Calculated properties

Calculations on B4Mg [Pnma, #62] with PBEsol, quasi-harmonic to first order yield an orientationally averaged linear TEC α at T = 300 K (GGA-PBEsol) of 6.3 ppm/°C, a PBEsol mean coefficient of linear thermal expansion (CLTE) between 300 and 1000 K of 8.8 ppm/°C, a thermodynamic Gruneisen parameter γth from PBEsol at T = 300 K of 1.11 and a PBEsol temperature derivative of pressure at constant volume at 300 K of 2.91 MPa/K.
With PBEsol, quasi-harmonic to first order, we obtain for cubic CuS4Ti2 an orientationally averaged linear TEC α at T = 300 K (GGA-PBEsol) of 9.1 ppm/°C, a PBEsol mean coefficient of linear thermal expansion (CLTE) between 300 and 1000 K of 10.2 ppm/°C, a thermodynamic Gruneisen parameter γth from PBEsol at T = 300 K of 1.31 and a PBEsol temperature derivative of pressure at constant volume at 300 K of 2.86 MPa/K.
With PBEsol, quasi-harmonic to first order, we obtain for TiP-type ZrAs [P63/mmc] an orientationally averaged linear TEC α at T = 300 K (GGA-PBEsol) of 8.0 ppm/°C, a PBEsol mean coefficient of linear thermal expansion (CLTE) between 300 and 1000 K of 8.5 ppm/°C and a thermodynamic Gruneisen parameter γth from PBEsol at T = 300 K of 1.55.
With PBEsol, quasi-harmonic to first order, we obtain for AlB2-type B2Zr an orientationally averaged linear TEC α at T = 300 K (GGA-PBEsol) of 4.9 ppm/°C, a PBEsol mean coefficient of linear thermal expansion (CLTE) between 300 and 1000 K of 6.6 ppm/°C and a thermodynamic Gruneisen parameter γth from PBEsol at T = 300 K of 1.35. When B2Zr (P6/mmm) is measured, the linear thermal expansion coefficient is 6.88 10⁻⁶/K (293 to 1373 K).